Task: estimate the DFT (r2SCAN) result for TlBiSe₂ (R3m, #160).
Answer: calculated smallest valence-to-conduction band gap at the same k-point 0.660 eV

Q: What does DFT (PBEsol) give for ordered Mg₀.₂₅Zn₀.₇₅Se₀.₇₅Te₀.₂₅ (Amm2, #38)?
A: The bulk modulus B_0 is 56 GPa.

Task: estimate the DFT (PBEsol) result for ordered Mg₀.₅Cd₂.₅Ir₂Ag (I4/mmm, #139).
Answer: DOS within ~0.4 eV of E_F 0.549 states/eV per atom, VRH shear modulus G 42.83 GPa, E_VRH 116.9 GPa, maximum zone-centre vibrational frequency of the computational cell 294.5 cm^-1, ΔH_mix relative to Mg₃Ir₂Ag (P4/mmm) and Cd₃Ir₂Ag (P4/mmm) -9.402 meV per atom and Voigt-Reuss-Hill Poisson ratio ν_VRH 0.364

Task: estimate the r²SCAN+rVV10 result for Mn₂CoIn (F4̄3m, #216) ((111) plane strained biaxially by -1.5%, remaining dimensions unchanged) (remark: not the ground state).
Answer: DOS within ~0.2 eV of E_F 0.568 states/eV per atom, average Fermi velocity 3.768 10⁵ m/s, spin polarization ratio near the Fermi energy -28.04 %, largest local spin magnetic moment μ_spin 3.722 Bohr magnetons, ΔE vs. the undeformed cell 4.977 meV per atom and avg. in-plane stress (+ = tension) -4.536 GPa

Q: What does GW (G₀W₀@r²SCAN) give for Rb₂ZnO₂ (Ibam, #72) (constrained to the K₂ZnO₂ lattice)?
A: The calculated energy band gap is 4.53 eV.

Q: What does PBEsol+SOC give for NbRuSi₂ (P4/nmm, #129)?
A: The calculated energy band gap is 0.00 eV.

Task: estimate the DFT (PBEsol) result for TaZnAl₂ (I4̄m2, #119).
Answer: lowest optical phonon frequency at Γ (imaginary shown as negative) 134.3 cm^-1, ρ_ab (phonon-limited, 300 K) 14.54 μΩ-cm, e-ph resistivity at 300 K (I ∥ c) 12.95 μΩ-cm, total EPC strength λ 0.225 and average distance an electron travels between collisions at 300 K 11.96 nm

Task: estimate the CAM-B3LYP result for Li3AgSi2O6 (P21) (on the lattice of Li3AgGe2O6).
Answer: calculated smallest valence-to-conduction band gap at the same k-point 7.144 eV

Q: What does DFT (PBEsol) give for Cd2AgAu5 (I4/mmm)?
A: The ΔE_f is -0.14 eV per atom.

Task: estimate the DFT (r2SCAN) result for Pb₃ZnSe₂Te₂ (R3m, #160).
Answer: harmonic mean of the directional hole effective masses 0.696 m₀

Task: estimate the PET-MAD-S 1.6 (machine-learned potential) result for Pd₃PtPb₄ (Pm, #6).
Answer: VRH shear modulus G 20.35 GPa, E_VRH 56.38 GPa, Voigt-Reuss-Hill Poisson ratio ν_VRH 0.385, polycrystalline longitudinal sound velocity 2.886 km s⁻¹, transverse wave speed c_T in a polycrystalline solid 1.246 km s⁻¹ and Debye temperature derived from elastic moduli 151.3 K

Task: estimate the DFT (r2SCAN) result for TiAs₂ (P6₄22, #181).
Answer: calculated energy band gap 0.00 eV

Q: What does DFT (r2SCAN) give for ZrPdNiSn (F4̄3m, #216)?
A: The ΔE_f is -0.59 eV per atom.

Task: estimate the rVV10 result for HfZrTiSe₆ (P312, #149).
Answer: elastic constant C44 11.50 GPa and Voigt-Reuss-Hill Poisson ratio ν_VRH 0.243

Task: estimate the PET-OMat-S (machine-learned potential) result for CuAgCdSiS2Te2 (C2).
Answer: volume per atom 25.5 Å³/atom

Q: What does hybrid DFT (HSE06) give for In₂GaBP₃Sb (Amm2, #38)?
A: The ρ is 4.899 g cm⁻³, the average nearest-neighbor distance is 2.271 Å, the lattice parameter a is 3.959 Å, the b-axis lattice constant is 7.810 Å, the c-axis length is 11.51 Å and the mean bond length at the In site for 4-fold coordination is 2.579 Å.